We ran DFT-PBEsol on Ta₅Ru₆Rh (space group Immm) and found that its bulk modulus is 277 GPa. When Zr₃InC (space group Cmcm) is calculated with DFT-r2SCAN, the bulk modulus is 129 GPa. We ran DFT-r2SCAN on BaNiSi₂ (space group Cmcm) and found that its bulk modulus is 76 GPa. We ran DFT-r2SCAN on Bi2SnS4 (space group R-3m) and found that its bulk modulus is 26 GPa. We ran DFT-r2SCAN on lithium cuprate (space group Immm) and found that its bulk modulus is 100 GPa. We ran DFT-r2SCAN on BiIn₇V₈O₂₈ (space group C2) and found that its bulk modulus is 126 GPa. We ran DFT-r2SCAN on LiCoGa₅ (space group P4/mmm) and found that its bulk modulus is 82 GPa. When BaPbSi₂O₆ (space group P2₁) is calculated with DFT-r2SCAN, the bulk modulus is 41 GPa. When K₂MgTe₂ (space group Ibam) (spin polarisation off) is calculated with DFT-r2SCAN, the bulk modulus is 18 GPa. When BaAg₅ (space group P6/mmm) is calculated with r2SCAN+rVV10, the bulk modulus is 69 GPa. When chalcopyrite cadmium silicon arsenide is calculated with r2SCAN+rVV10, the bulk modulus is 71 GPa. When double perovskite La₂ZnPtO₆ is calculated with DFT-r2SCAN, the bulk modulus is 165 GPa. We ran DFT-r2SCAN on PrCuS2 (space group P21/c) and found that its bulk modulus is 78 GPa. When LaNiSb (space group P63/mmc) is calculated with DFT-r2SCAN, the bulk modulus is 88 GPa. When Ba₁₅Cu₈MnO₂₄ (space group P1) is calculated with r2SCAN+U, the bulk modulus is 85 GPa. When Ca₁₁Pb(O₂)₆F₁₂ (space group P1) is calculated with DFT-r2SCAN, the bulk modulus is 92 GPa.